Computed values

We ran r²SCAN on Ni4PdSe8 (C2/m) and found that its shear modulus of elasticity is 25.9 GPa, its Young's modulus of elasticity is 67.7 GPa, its Poisson ratio (ν) is 0.30, its density ρ is 6.59 g/cm³, its bulk modulus is 49.7 GPa and its AU is 1.4.
We ran r²SCAN on Sr5Rh2Bi (I4/mcm) and found that its shear modulus of elasticity is 17.6 GPa, its Young's modulus of elasticity is 44.6 GPa, its Poisson ratio (ν) is 0.27, its density ρ is 5.45 g/cm³, its bulk modulus is 31.0 GPa and its AU is 0.42.
We ran r²SCAN on PdAu3In (Cmcm) and found that its shear modulus of elasticity is 29.8 GPa, its Young's modulus of elasticity is 83.5 GPa, its Poisson ratio (ν) is 0.40, its density ρ is 15.4 g/cm³, its bulk modulus is 141 GPa and its AU is 1.7.
We ran r²SCAN on MgTi2Ga2 (P4/mbm) and found that its shear modulus of elasticity is 76.3 GPa, its Young's modulus of elasticity is 184 GPa, its Poisson ratio (ν) is 0.21, its density ρ is 5.12 g/cm³, its bulk modulus is 105 GPa and its AU is 0.98.
We ran r²SCAN on Hf2Pd2GaSb (I-42d) and found that its shear modulus of elasticity is 60.0 GPa, its Young's modulus of elasticity is 157 GPa, its Poisson ratio (ν) is 0.31, its density ρ is 10.5 g/cm³, its bulk modulus is 137 GPa and its AU is 0.32.
We ran r2SCAN+rVV10 on La2YAs2 (P4/mbm) and found that its shear modulus of elasticity is 38.9 GPa, its Young's modulus of elasticity is 98.5 GPa, its Poisson ratio (ν) is 0.26, its density ρ is 6.33 g/cm³, its bulk modulus is 69.8 GPa and its AU is 0.14.
We ran r²SCAN on PrH2 (Fm-3m) and found that its shear modulus of elasticity is 42.8 GPa, its Young's modulus of elasticity is 107 GPa, its Poisson ratio (ν) is 0.25, its density ρ is 5.53 g/cm³, its bulk modulus is 71.6 GPa and its AU is 0.68. Experiment gives it a density of 5.65 g/cm³.
When Ba2MgAg2 (C2/m) is calculated with r²SCAN, the shear modulus of elasticity is 9.8 GPa, the Young's modulus of elasticity is 26.0 GPa, the Poisson ratio (ν) is 0.32, the density ρ is 5.10 g/cm³, the bulk modulus is 23.0 GPa and the AU is 1.3.
We ran r²SCAN on BaTeO3 (P21/m) and found that its shear modulus of elasticity is 23.2 GPa, its Young's modulus of elasticity is 60.0 GPa, its Poisson ratio (ν) is 0.29, its density ρ is 5.54 g/cm³, its bulk modulus is 47.2 GPa and its AU is 1.1.
When Mg5WIr6 (Immm) is calculated with r²SCAN, the shear modulus of elasticity is 95.5 GPa, the Young's modulus of elasticity is 243 GPa, the Poisson ratio (ν) is 0.27, the density ρ is 13.7 g/cm³, the bulk modulus is 179 GPa and the AU is 0.33.
When C12H24N10O8Zn (P-1) is calculated with r2SCAN+rVV10, the shear modulus of elasticity is 7.5 GPa, the Young's modulus of elasticity is 20.4 GPa, the Poisson ratio (ν) is 0.36, the density ρ is 1.69 g/cm³, the bulk modulus is 21.5 GPa and the AU is 4.8.
When Dy2NiMnO6 double perovskite is calculated with r2SCAN+U, the shear modulus of elasticity is 93.8 GPa, the Young's modulus of elasticity is 243 GPa, the Poisson ratio (ν) is 0.30, the density ρ is 8.22 g/cm³, the bulk modulus is 198 GPa and the AU is 0.16.